[r2SCAN meta-GGA] tetragonal WNbTa₂Ge₂Si₆ in I4mm, #107 (remark: doubtful): mixing energy relative to TaWGeSi₃ and TaNbGeSi₃ in the P4mm structure = -2.094 meV per atom
[r2SCAN meta-GGA] tetragonal Cu₂LuLaO₂Se₂ in P4mm, #99: total (electronic + ionic) dielectric constant = 21.0
[HISS] tetragonal CuPd₂Nb in P4/mmm, #123 (remark: doubtful: it relaxed to a cell whose proportions differ from the given one's by over 8%): net magnetic moment μ = 0.54 μB/atom
[GGA-PBEsol] Sn3SiGe4 in Amm2, +0.5% biaxial strain in the (100) plane: average volume per atom = 26.9 Å^3/atom
[PET-OMat-S (machine-learned potential)] rhombohedral Ni₂CeLaO₆ in R32, #155: highest phonon frequency at q = 0 for the cell used in the calculation = 541.7 1/cm
[HSE06 hybrid DFT] AgAlSnS4 in I-4, +1.6% biaxial strain in the (001) plane: calculated energy gap = 2.71 eV
[GGA-PBEsol] trigonal NbTa₂Si₂C₅ in P3m1, #156: lowest zone-centre optic mode frequency (negative when imaginary) = 38.71 1/cm
[GGA-PBEsol] rhombohedral ordered Mo₁.₅W₁.₅Pt in R32, #155, lattice parameters set to Ta₃Mo₃Pt₂ values (remark: without LO-TO splitting): maximum zone-center phonon frequency (no LO-TO splitting) = 234 1/cm